tetragonal YCuSiSe₄ (space group I-4) by r²SCAN+rVV10 → shear modulus 21.4 GPa, Young's modulus 56.7 GPa
orthorhombic V₃Mn₆AlSi₂ (space group Immm) by r2SCAN → shear modulus 75 GPa, Young's modulus 184 GPa
hexagonal LiGa (space group P6₃/mmc) by r2SCAN → shear modulus 39 GPa, Young's modulus 89 GPa
rhombohedral FeAl₃O₆ (space group R32) by r²SCAN+U → shear modulus 138 GPa, Young's modulus 349 GPa